First-principles data

Compound & Case & Functional & Remark & Result \\
\hline
α-gallium mononitride & (Sn$_\text{Ga}$–Mn$_\text{Ga}$) defect complex, charge +1, spin 2, about C1 symmetry, nucleus: Mn with 4 N at 1.94 to 2.06 Å, part of the defect and with the most spin & DD-PBE0 on HSE06 geometries & not checked against measurements & ⁵⁵Mn NQCC (eQV_zz/h) 64.1 MHz \\
hexagonal lanthanum sesquioxide & Mn$_\text{La}$ defect, charge +1, spin 3/2, about Cs symmetry, nucleus: Mn with 4 O at 1.76 to 1.83 Å, part of the defect and with the most spin & HSE06 & not checked against measurements; this charge is never the stable one & ⁵⁵Mn NQCC (eQV_zz/h) 71.7 MHz; asymmetry of the EFG tensor 0.66 \\
baddeleyite (zirconium(IV) oxide) & Mn$_\text{Zr}$ defect, charge -2, spin 5/2, about C1 symmetry, nucleus: Mn with 7 O at 2.09 to 2.45 Å, part of the defect and with the most spin & HSE06 & not checked against measurements & ⁵⁵Mn NQCC (eQV_zz/h) 17.4 MHz; asymmetry of the EFG tensor 0.09 \\